rev-vdW-DF2 predicts that decomposition of adsorbed RhH(CO)2 to adsorbed RhH(CO) and adsorbed CO on the Rh(111) surface (remark: this method missed its lab check) has an Ea from the adsorbed reactant of 0.26 eV.
RPBE//rev-vdW-DF2 gives the reaction Ru(hfac)2(CO)2* → Ru(CF3C(O)CC(CF3)O)(hfac)(CO)2* + H* on Ru(0001) (hfac: hexafluoroacetylacetonate) (remark: the reactant is unbound in this method, so this means little) an Ea from the adsorbed reactant of 1.25 eV.
optB88-vdW//rev-vdW-DF2 gives the reaction CHC* → CH* + C* on Ni(111) (remark: the same calculation in rev-vdW-DF2 missed its lab check) an Ea from the adsorbed reactant of 1.31 eV.
r²SCAN+rVV10//rev-vdW-DF2 predicts that BI3* → BI2* + I* on Cu(111) (remark: the same calculation in rev-vdW-DF2 missed its lab check) has an Ea from the adsorbed reactant of 0.00 eV and a saddle-point energy with respect to the gaseous reactant of -2.50 eV.
rev-vdW-DF2 gives Al(CH3)Cl* -> Al(CH3)* + Cl* on γ-TiAl(110) with Al termination (remark: this method missed its lab check) an Ea from the adsorbed reactant of 0.15 eV.
r²SCAN+rVV10//rev-vdW-DF2 predicts that decomposition of adsorbed CH3N(CH)CH2 to adsorbed CH3NCH2 and adsorbed CH on Al/Rh-terminated RhAl(110) (remark: the same calculation in rev-vdW-DF2 missed its lab check) has an Ea from the adsorbed reactant of 1.34 eV.
optB88-vdW//rev-vdW-DF2 gives SiH2I2* ⟶ SiH2I* + I* at the Si-terminated (011) facet of IrSi (lattice constants b < a < c) (remark: the same calculation in rev-vdW-DF2 missed its lab check; it probably has a faster way to split; the saddle is mainly another motion than the bond's breaking; further bonds break past the saddle) an Ea from the adsorbed reactant of 0.23 eV and a saddle-point energy with respect to the gaseous reactant of -0.57 eV.
r²SCAN+rVV10//rev-vdW-DF2 predicts that the reaction cyclo[C(CH3)CH2CH2CHCH]* → MeCpH* + H* on Sc/Si-terminated ScSi(010) (axes c < a < b) (MeCpH: 1-methylcyclopentadiene) (remark: the same calculation in rev-vdW-DF2 missed its lab check; the program warned about an electronic state; the barrier may be too low, as DFT didn't follow the whole path) has an Ea from the adsorbed reactant of 0.87 eV.